Calculated properties

With DFT-r2SCAN, we obtain for a Ga atom (neighbours O at 1.88, 1.92, 2.00 and 2.01 Å; H at 1.68 Å; nearest metal Zn at 2.77 Å; 1.68 Å from the defect) at interstitial H (charge -1; as H on metal; nearest metals Ga at 1.7 Å, Zn at 1.8 Å, Ga at 3.1 Å, In at 3.4 Å and In at 3.5 Å) in low-density amorphous InGaZnO4 (4.75 g/cm³) (remark: such values missed their lab check; a learned potential made the glass; usually not the lowest form at this charge) a quadrupole interaction constant C_Q of the ⁷¹Ga nucleus of 15.8 MHz and an asymmetry ηQ of the quadrupole coupling tensor of 0.20.